DFT results

formula	system	method	result
[GaBr(H₂O)₅]2+ in water	octahedral, singlet	ωB97M-V/SMD//B3LYP-D4 with no outer waters	q_IAO(Ga) 1.19 e; IAO charge on the Br ligand -0.39 e; mean net charge per inner-sphere water molecule in the intrinsic atomic orbital basis 0.24 e; IAO charge on the most positive H 0.455 e
aqueous [Ga(NO3)(OH)(H2O)4]⁺	octahedral, singlet, ligand bound by 1 O; ligand, in any protonation state: nitrate	ωB97M-V/SMD//B3LYP-D4 with no outer waters	q_IAO(Ga) 1.35 e; Σq_IAO over the NO₃ ligand -0.66 e; mean net charge per inner-sphere water molecule in the intrinsic atomic orbital basis 0.22 e; IAO partial charge of the OH ligand -0.55 e; IAO charge on the most positive H 0.450 e